Simulation summary

diffusion of Mg along the Σ11 (113)[11̄0] symmetric tilt GB in fcc Al / GGA-PBEsol (remark: the same calculation in r2SCAN missed its lab check) / segregation energy relative to the most stable site in bulk Al (negative = favourable): -0.13 eV
formation of the [Sb(C₆H₄O₇)(H₂O)₂]⁻ anion by H⁺ release from aqueous [Sb(C₆H₆O₇)(OH)(H₂O)], ligand, in any protonation state: citrate / ωB97M-V/SMD//B3LYP-D4 with 12 explicit outer waters (remark: this method missed its lab check; the method's mean absolute error on like measurements is 1.6 log units) / acidity constant pK_a at 25 °C: 5.7 / standard reaction Gibbs energy at 25 °C: 32.3 kJ/mol
Au in Fm3̄m, Mo solute substituting for Au at the 60° dislocation with Burgers vector 1/2⟨110⟩, Burgers vector b = 1/2⟨110⟩, ξ = ⟨110⟩, glide on (111), linear defect density of 1 per 8.7 Å / GGA-PBEsol (remark: the same calculation in r2SCAN missed its lab check in other metals; only the best place tried, as it's hardly bound or is repelled) / defect–dislocation binding energy, positive for attraction: -0.05 eV
gaseous CoCp(C4H6), name: (butadiene)(cyclopentadienyl)cobalt / r2SCAN-D4//ωB97X-D3(BJ) (remark: not checked against measurements; a ground state's spin is unsure) / vertical detachment energy of the rearranged negative ion: 1.07 eV
the gas-phase dissociative ionization e⁻ + GeMe3(NHMe) → GeMe3 + NHMe⁺ (rearranged) + 2 e⁻ / CCSD(T)//ωB97X-D3(BJ) (remark: not checked against measurements) / thermochemical threshold Eth(0 K): 9.54 eV
the reaction Al(CH3)2Cl* → Al(CH3)2* + Cl* on Al/Co-terminated CoAl(110) precovered with 3.3 CH2CHCH2 per nm², 0.91 nm² cell / harmonic transition-state theory on RPBE//rev-vdW-DF2 (remark: the barrier may be too high, as the path starts above the reactants' lowest state; the layer rearranges into a higher form than its reference, and a lower one may exist; no saddle, and the path may rise further; may be too fast, as any rise to the separated fragments isn't counted; the reactant is unbound in this method, so this means little) / log10 kf(200 °C) in s⁻¹: 6.5 / log10 kf(300 °C) in s⁻¹: 7.5 / log10 kf(400 °C) in s⁻¹: 8.2
amorphous GaZnO_x (Ga/Zn = 1/2), O atom (bonded to 1 Ga and 2 Zn; 2.75 Å from the defect) at interstitial H (charge -1; as H on metal; nearest metals Ga at 1.7 Å, Zn at 1.7 Å, Ga at 2.6 Å, Zn at 2.9 Å and Zn at 3.3 Å) / LAK on r2SCAN geometries (remark: such values missed their lab check; a learned potential made the glass; usually not the lowest form at this charge) / C_Q(¹⁷O): 5.54 MHz
amorphous In-Ga-Zn oxide (In:Ga:Zn = 1:1:2), Zn atom (bonded to 5 O; 3.57 Å from the defect) at interstitial H (charge -1; as H on metal; nearest metals Zn at 1.8 Å, Zn at 1.8 Å, Zn at 2.5 Å, Zn at 2.7 Å and In at 3.0 Å) / r²SCAN (remark: such values missed their lab check; a learned potential made the glass; usually not the lowest form at this charge) / ⁶⁷Zn quadrupolar coupling constant C_Q: -22.3 MHz / quadrupolar asymmetry parameter ηQ: 0.61
Ge(111), with one H on each top Ge atom, etch step (*Ge)SiHCl2 + HCl(g) → *GeH + SiHCl3(g) (HCl breaking the last Si-Ge back bond), 1.25 nm² cell / RPBE//r2SCAN+rVV10 (remark: not checked against measurements) / energy change on adsorption of the intact reactant (negative if bound): 0.06 eV / relative energy of the separated products (separated reactants = 0): -0.81 eV / reaction energy from separated reactants to adsorbed products: -0.60 eV / desorption energy E_des of the volatile product: -0.21 eV
ZnO, Pt at the Zn position (PtZn), energetically preferred configuration in each charge state / HSE (remark: the spin is unsure; not checked against measurements) / ε(+2/+1) − E_VBM at ΔV/V = -1.5% (hydrostatic): 0.672 eV / ε(+2/+1) − E_VBM at ΔV/V = +1.5% (hydrostatic): 0.779 eV / defect level E(+2/+1) − Ev, (001) biaxial strain of -2%: 0.678 eV / defect level E(+2/+1) − Ev, (001) biaxial strain of +2%: 0.794 eV / (+2/+1) charge transition level above the VBM at -1% strain under uniaxial stress along [100], most favorable defect orientation: 0.670 eV / (+2/+1) charge transition level above the VBM at +1% strain under uniaxial stress along [100], most favorable defect orientation: 0.658 eV
the first transition state in the aqueous cleavage of the Si-O bond of Si(OH)2F-OH by water, 3 further explicit waters, in pure water, associative path; at this point: Si-O forms / ωB97M-V/SMD//B3LYP-D4 / bond order (Wiberg) of the Si–O linkage to the departing fragment: 0.74 / charge of the central Si in Knizia's intrinsic atomic orbital scheme: 1.95 e / charge of the departing O atom in the intrinsic atomic orbital basis: -0.92 e / WBI of the forming Si–O bond: 0.20
wurtzite AlN with Ga on 8.33% of the cation sites and La on 8.33% of the cation sites, stress-free, one quasi-random Al40Ga4La4N48 cell, uniform polarization reversal through the layered hexagonal structure / GGA-PBEsol (remark: the same calculation in r2SCAN+rVV10 missed its lab check; real films switch at far lower fields) / Ec (intrinsic, max. path slope, forward): 30.0 MV/cm / ideal coercive field from the steepest point of the switching energy profile, backward: 29.3 MV/cm
α-cristobalite SiO₂(101) surface with 4.9 single silanol groups per nm², band of the umbrella of CH3 bonded to Si (3 modes per cell) at the reacting site before the step O-SiMe3* + GaMe3 → O-GaMe2* + SiMe4 (earlier: SiMe3(NMe2) binds at O-H and loses NMe2 as HNMe2), in-plane cell area of 1.6 nm² / GGA-PBEsol (remark: not checked against measurements) / infrared intensity I⊥ (per cell, field perpendicular to the surface plane): 19 km/mol
subsurface interstitial N under the Al/Ni-terminated NiAl(110) surface, the most weakly bound atom of an adsorbed layer of 5.7 N atoms/nm² (4 per cell), with the others left on the surface, most stable site up to 2.15 Å deep / rev-vdW-DF2 / largest N-induced displacement of a host atom (all N atoms in the cell combined): 0.48 Å / E_strain of the host lattice (whole cell, due to all N atoms): 2.13 eV
Ru(0001) + 1/4 ML O (hcp hollows, 2×2), band of the symmetric Si-C stretch of CH3 bonded to Si (one mode per cell) at the reacting site after the step SiMe3(NMe2) → SiMe3* + NMe2*, in-plane cell area of 1.0 nm² / GGA-PBEsol (remark: not checked against measurements; the product may have lower forms) / infrared intensity I⊥ (per cell, field perpendicular to the surface plane): 0.1 km/mol
one Mg adatom at the A step of Ti(0001), the step with a square microfacet / transition-state theory on r2SCAN+rVV10 with PBEsol's prefactor (remark: this method missed its lab check on barriers) / k_hop,down per path (T = 25 °C): 0.00051 s⁻¹ / k_hop,down per path (T = 100 °C): 0.78 s⁻¹ / k_hop,down per path (T = 250 °C): 3300 s⁻¹ / k_hop,down per path (T = 400 °C): 340000 s⁻¹
monoclinic HfO₂ in P2₁/c, Tc on the Hf site, charge 0, spin 3/2, about C1 symmetry, nucleus: Hf with 7 O at 2.04 to 2.22 Å, 3.17 Å from the atom with the most spin / r2SCAN on HSE06 geometries / N↑ − N↓ in the atom's Voronoi cell: 0.004 electrons
P21/c ZrO₂ co-doped with 3.12% Y on the cation sublattice and 1.56% H on the anion sublattice, stress-free, Zr₃₁YO₆₃H SQS supercell, one configuration / r2SCAN+rVV10 / ρ: 5.785 g cm⁻³ / ω_eff of the polar phonons: 353 cm-1
Si₂H₆* dissociation to 2 SiH₃* on the Si-terminated (112) surface of tetragonal MoSi₂ with 16.9 F adatoms per nm², in-plane cell area 1.24 nm² / r2SCAN+rVV10//rev-vdW-DF2 (remark: the same calculation in rev-vdW-DF2 missed its lab check on clean surfaces' barriers; the layer has a lower arrangement that the search missed; the surface itself rearranges; the layer rearranges into a higher form than its reference, and a lower one may exist; may include a further rebuilding of the surface; only an estimate, as no saddle converged; it binds differently on the clean surface) / transition-state energy relative to that on the clean surface, both referenced to the gas phase: 3.83 eV
near-interfacial V_O defect with one Cl atom added, a-Al₂O₃ on a-SiO₂, 1.2 Å into the a-Al₂O₃ from interface 1 / r²SCAN (remark: one site in one model; includes a wider rearrangement of the stack; not checked against measurements) / binding energy with respect to atomic Cl (positive = exothermic binding), q = +1 → +1: 4.23 eV / binding energy with respect to atomic Cl (positive = exothermic binding), q = 0 → 0: 3.17 eV / chlorine binding energy (positive when bound, relative to the free atom) for EF at the bottom of the conduction band of amorphous Al₂O₃: 3.93 eV
second transition state in the aqueous cleavage of the Ge-O bond of GeH(SiH3)2-OH (a cluster model of SiGe) by OH⁻, 3 further explicit waters, etchant at 1 mol/L, associative path; at this point: Ge-O breaks and H transfer / B3LYP-D4/C-PCM / Ge–O distance to the leaving group: 2.491 Å / absolute value of the imaginary frequency: 830 cm-1
W at the Σ19 (331)[11̄0] symmetric-tilt GB of fcc Cu, 0.9 solute atoms/nm² / RPBE (remark: the same calculation in r2SCAN missed its lab check) / minimum segregation energy over all sites, relative to the most stable bulk Cu site (negative if bound): -0.27 eV
a-In–Ga–Zn–O with cation ratio In:Ga:Zn = 1:4:1, Ga atom (bonded to 4 O; 2.67 Å from the defect) at interstitial H (charge -1; as a hydroxyl; nearest metals Ga at 2.5 Å, Zn at 2.5 Å, Ga at 2.5 Å, Ga at 2.5 Å and Ga at 2.7 Å) / LAK on r2SCAN geometries (remark: such values missed their lab check; a learned potential made the glass; metals trap two of the electrons, and in HSE06 such forms are almost never as stable as charge +1; includes a lasting rearrangement of the glass) / C_Q(⁷¹Ga): 16.1 MHz
AlAs in F4̄3m, As_Al substitutional defect at a 90° Shockley partial with Al core, Burgers vector 1/6⟨112⟩, line along ⟨110⟩, glide plane (111), core structure: glide set, with the double-period reconstruction, one defect per 16.1 Å of line / HSE06 on r2SCAN geometries (remark: the same calculation in r2SCAN missed its lab check in Si; includes the potential of a charged line, which depends on the cell) / defect–dislocation interaction energy at EF = Eg/2 above the VBM, attraction counted as positive, charge +2 at the core and +1 in bulk: 2.10 eV / binding energy to the dislocation in charge state +2 (positive = attractive): 2.45 eV / binding energy to the dislocation in charge state +1 (positive = attractive): 1.93 eV
single Nb adatom at a close-packed step of Ta(110) / GGA-PBEsol / step-foot site energy referenced to the terrace: -1.373 eV
a-In–Ga–Zn–O with cation ratio In:Ga:Zn = 3:2:1, In atom (bonded to 6 O; 3.71 Å from the defect) at interstitial H (charge -1; as H on metal; nearest metals In at 1.8 Å, Ga at 1.9 Å, Ga at 2.3 Å, In at 2.6 Å and Ga at 3.7 Å) / r²SCAN (remark: such values missed their lab check, which had only other elements; a learned potential made the glass; usually not the lowest form at this charge; includes a lasting rearrangement of the glass; the sign means little, as η is near 1) / ¹¹⁵In quadrupole coupling C_Q (eQV_zz/h): -226 MHz / quadrupolar asymmetry parameter ηQ: 0.93
monoclinic ZrO₂, N at the O position (NO), O site in a shell of 3 Zr, mean radius 2.09 Å, charge states +2 and +1 with net moments of 1 μB and 0 μB respectively, the +2 state being metastable / DD-r2SCAN (remark: one charge is never the lowest (negative U); such values missed their lab check) / emission bandwidth at 0 K for electron capture by a center of charge +2: 0.62 eV
sublimation Al2(NMe2)4(Me)2(s) → Al2(NMe2)4(Me)2(g), molecular crystal, SG P21/c, 4 f.u./primitive cell, hypothetical packing from the Ga analog, disordered structure modeled as ordered / rev-vdW-DF2 (remark: this method missed its lab check on differences between like compounds; this functional's sublimation energies depend on the pseudopotentials) / heat of sublimation at 298 K: 103.6 kJ/mol
AlP (F-43m) with 6.25% of the Al atoms replaced by Cd (1.5×10²¹ cm⁻³), periodic neutral impurities, r2SCAN lattice of the undoped host, spin-orbit coupling neglected / TASK on r2SCAN geometries (remark: not checked against measurements; the mass is rough, as the band is strongly mixed) / band velocity renormalization v/v_undoped at the Fermi surface (corrected for Brillouin-zone folding): 0.94
3C-SiC, Ru at the Si position (RuSi), 3C polytype, charge +1, spin 1/2, about D2d symmetry, nucleus: Ru with 4 C at 1.96 Å, part of the defect and with the most spin / DD-PBE0 on HSE06 geometries (remark: not checked against measurements) / ¹⁰¹Ru quadrupole coupling constant CQ: 163 MHz
LaCl3(10-10), ligand transfer Cl* + HCOOH → HCOO* + HCl, which hands HCOO to a top La atom (originally bonded to 8 Cl), 1.96 nm² cell / transition-state theory on HSE06-D3(BJ)//r2SCAN+rVV10 (remark: r2SCAN+rVV10 missed its lab check on barriers) / log10(rate/s⁻¹) per free site, from the gas at 1 Torr and 250 °C: -1.4 / log10(rate/s⁻¹) per free site, from the gas at 1 Torr and 350 °C: -1.0 / base-10 logarithm of the forward rate constant in s⁻¹ at 150 °C, with the adsorbed state as the initial state: -2.7 / base-10 logarithm of the forward rate constant in s⁻¹ at 250 °C, with the adsorbed state as the initial state: 0.2 / base-10 logarithm of the forward rate constant in s⁻¹ at 350 °C, with the adsorbed state as the initial state: 2.2
O vacancy with 2 N replacing 2 neighboring O near the a-SiO₂/a-InGaZnO₄ interface (model 2), 6.6 Å into the a-InGaZnO₄ from interface 1 / r²SCAN (remark: one site in one model; one charge is only metastable; the glass itself may hold the carrier; involves a charge at which two N have bonded as N2 or its anion; includes a wider rearrangement of the stack; an unsure charge correction; the same calculation in HSE06 missed its lab check) / ε(+6/+5) − E_VBM, a-InGaZnO₄: 2.34 eV